First-principles data

gas-phase reaction Sn(OtBu)4 + H2S → Sn(OtBu)3(SH) + tBuOH by ωB97M(2)//PBE0-D3(BJ) (remark: not checked against measurements; the barrier from the reactants' complex may be much higher) → activation enthalpy at 298 K (one step, from separated reactants) 32.8 kJ/mol
gas-phase reaction Ca(OiPr)2 → Ca(OH)(OiPr) + propene by PBE0-D3(BJ) (remark: not checked against measurements) → activation enthalpy at 298 K (one step) 261.9 kJ/mol, activation entropy at 298 K and 1 bar (one step) 4 J/(mol K)
gas-phase reaction C6H5NH2 + cyclo[NHSiH2NHSiH2] → C6H5NHSiH2NHSiH2NH2, second reactant: a molecular model of a silazane ring of two Si; surface modeled: silicon nitride by r2SCAN-D4//ωB97X-D3(BJ) (remark: not checked against measurements; a structure keeps a stray imaginary mode) → activation enthalpy at 298 K (from separated reactants, singlet path) 54.2 kJ/mol
the gas-phase reaction Cr(Me-amd)3 + H2O → Cr(OH)(Me-amd)2 + HMe-amd, Me-amd: N,N'-dimethylacetamidinato by ωB97M(2)//PBE0-D3(BJ) (remark: not checked against measurements; the saddle lies below the separated products; a lower saddle may have been missed; the barrier from the reactants' complex may be much higher) → activation enthalpy at 298 K (one step, from separated reactants) 25.1 kJ/mol
protolytic ligand substitution of Rh(CH2CHCH2)3(g) with (CH3)2NNH2(g) that produces Rh(CH3N(CH3)NH)(CH2CHCH2)2(g) and releases CH3CHCH2(g) by PBE0-D3(BJ)//ωB97X-D3(BJ) (remark: the same calculation in ωB97M-V missed its lab check on activation energies) → activation enthalpy at 298 K (from separated reactants, singlet path) 58.9 kJ/mol
the gas-phase reaction Rh(acac)(cod) + H2 → RhH(cod) + Hacac, acac: acetylacetonato, cod: 1,5-cyclooctadiene by r2SCAN-D4//PBE0-D3(BJ) (remark: not checked against measurements; the saddle lies below the separated products; oxidative addition wasn't searched) → activation enthalpy at 298 K (one step, from separated reactants) 106.9 kJ/mol
gas-phase silyl group transfer between MoO2Br2 and SiH4 producing MoO2(SiH3)Br and HBr by PBE0-D3(BJ)//ωB97X-D3(BJ) (remark: not checked against measurements) → activation enthalpy at 298 K (from separated reactants, singlet path) 144.6 kJ/mol
vapor-phase ligand metathesis of MoOCl4 with Al(C2H5)3 giving MoO(C2H5)Cl3 and Al(C2H5)2Cl by PBE0-D3(BJ)//ωB97X-D3(BJ) (remark: not checked against measurements) → activation enthalpy at 298 K (from separated reactants, singlet path) -38.0 kJ/mol
the gas-phase reaction MoOCl4 + SiH(OSiH3)3 → MoH(OSi(OSiH3)3)Cl4, second reactant: a molecular model of a hydride; surface modeled: silica by PBE0-D3(BJ)//ωB97X-D3(BJ) (remark: not checked against measurements) → activation enthalpy at 298 K (from separated reactants, singlet path) 81.1 kJ/mol
the gas-phase protolysis SiH2Cl2 + CH3CH(CH3)OH → SiHCl2OCH(CH3)2 + H2 by PW6B95-D3(BJ)//ωB97X-D3(BJ) (remark: the same calculation in ωB97M-V missed its lab check on activation energies) → activation enthalpy at 298 K (from separated reactants, singlet path) 100.2 kJ/mol
gas-phase protolysis Ir(acac)3 + HCl → Ir(acac)2Cl + Hacac, Hacac: acetylacetone (enol), acac: acetylacetonate by PW6B95-D3(BJ)//ωB97X-D3(BJ) (remark: the same calculation in ωB97M-V missed its lab check on activation energies) → activation enthalpy at 298 K (from separated reactants, singlet path) 110.4 kJ/mol
gas-phase reaction Mo(OtBu)6 + NH3 → Mo(NH2)(OtBu)5 + tBuOH by r2SCAN-D4//PBE0-D3(BJ) (remark: not checked against measurements; the barrier from the reactants' complex may be much higher) → activation enthalpy at 298 K (one step, from separated reactants) 172.3 kJ/mol
vapor-phase ligand metathesis of SiCl(CH3)3 with SiH2Cl2 giving SiCl2(CH3)2 and SiH2ClCH3 by r2SCAN-D4//ωB97X-D3(BJ) (remark: not checked against measurements) → activation enthalpy at 298 K (from separated reactants, singlet path) 227.1 kJ/mol
the gas-phase protolysis GeH4 + CH3OH → GeH3OCH3 + H2 by ωB97M-V//ωB97X-D3(BJ) (remark: this method missed its lab check on activation energies) → activation enthalpy at 298 K (from separated reactants, singlet path) 174.1 kJ/mol
gas-phase reaction CH3CH2SH + cyclo[OSiH2OSiH2OSiH2] → CH3CH2SSiH2OSiH2OSiH2OH, second reactant: a molecular model of a siloxane ring of three Si; surface modeled: silica by ωB97M-V//ωB97X-D3(BJ) (remark: not checked against measurements) → activation enthalpy at 298 K (from separated reactants, singlet path) 130.7 kJ/mol
the gas-phase reaction Sc(MeCp)3 + H2O → Sc(MeCp)2(OH) + MeCpH by ωB97M-V//PBE0-D3(BJ) (remark: not checked against measurements; the reactants first form a complex; the barrier from the reactants' complex may be much higher) → activation enthalpy at 298 K (one step, from separated reactants) -16.7 kJ/mol, Gibbs energy of activation at 298 K and 1 bar (one step, from separated reactants) 27 kJ/mol, Gibbs energy of activation at 500 K and 1 bar (one step, from separated reactants) 58 kJ/mol, Gibbs energy of activation at 700 K and 1 bar (one step, from separated reactants) 89 kJ/mol
the gas-phase protolysis Zn(CH3)2 + HI → Zn(CH3)I + CH4 by CCSD(T)//ωB97X-D3(BJ) (remark: the same calculation in ωB97M-V missed its lab check on activation energies; its basis overbinds saddles with such heavy atoms, so the barrier is probably too low) → activation enthalpy at 298 K (from separated reactants, singlet path) 28.0 kJ/mol
gas-phase reaction Ti(CH3)2Cp2 → TiCp2 + C2H6 by ωB97M-V//PBE0-D3(BJ) (remark: this method missed its lab check on main-group barriers; the products need a change of spin) → activation enthalpy at 298 K (one step) 157.2 kJ/mol
gas-phase reaction Mn(MeCp)(CO)3 + H2O → Mn(OH)(CO)3 + MeCpH by CCSD(T)//PBE0-D3(BJ) (remark: not checked against measurements; the saddle lies below the separated products; the barrier from the reactants' complex may be much higher) → activation enthalpy at 298 K (one step, from separated reactants) 216.9 kJ/mol
gas-phase reaction Bi(OEt)3 + H2O → Bi(OH)(OEt)2 + EtOH by ωB97M-V//PBE0-D3(BJ) (remark: not checked against measurements; the barrier from the reactants' complex may be much higher) → activation enthalpy at 298 K (one step, from separated reactants) 13.8 kJ/mol, Gibbs energy of activation at 298 K and 1 bar (one step, from separated reactants) 64 kJ/mol, Gibbs energy of activation at 500 K and 1 bar (one step, from separated reactants) 98 kJ/mol, Gibbs energy of activation at 700 K and 1 bar (one step, from separated reactants) 132 kJ/mol
gas-phase reaction SnH3(SH) → SnH2 + H2S by r2SCAN-D4//PBE0-D3(BJ) (remark: not checked against measurements) → activation enthalpy at 298 K (one step) 161.0 kJ/mol
gas-phase reaction RhCp(C2H4)2 + NH3 → Rh(NH2)(C2H4)2 + CpH by CCSD(T)//PBE0-D3(BJ) (remark: not checked against measurements; the saddle lies below the separated products; the barrier from the reactants' complex may be much higher) → activation enthalpy at 298 K (one step, from separated reactants) 168.5 kJ/mol
formation of IrH(NH2)Cl3 from IrCl3 and NH3 by gas-phase oxidative addition by PW6B95-D3(BJ)//ωB97X-D3(BJ) (remark: the same calculation in ωB97M-V missed its lab check on activation energies; spin-contaminated; strong spin-orbit coupling is left out) → activation enthalpy at 298 K (from separated reactants, singlet path) 6.6 kJ/mol
the gas-phase reaction In(NEtMe)3 + H2O → In(NEtMe)2(OH) + HNEtMe by PBE0-D3(BJ) (remark: not checked against measurements; the saddle lies below the separated products; the reactants first form a complex; the barrier from the reactants' complex may be much higher) → activation enthalpy at 298 K (one step, from separated reactants) -54.6 kJ/mol, activation entropy at 298 K and 1 bar (one step, from separated reactants) -161 J/(mol K)